DFT results

crystal & method & shortest bond from adsorbate Ti to surface Si [Å] & shortest bond from adsorbate Ti to surface Ti [Å] & shortest bond from adsorbate O to surface Ti [Å] & longest C-C bond length within the adsorbate [Å] & longest Ti-O bond length within the adsorbate [Å] & longest C-O bond length within the adsorbate [Å] \\
\hline
Ti(CH3CH(CH3)O)(CH3C(CH3)O) adsorbed on Si/Ti-terminated C54-TiSi2(131) (axes a < b < c) & rev-vdW-DF2 & 2.59 & 2.87 & 1.92 & 1.52 & 2.05 & 1.46 \\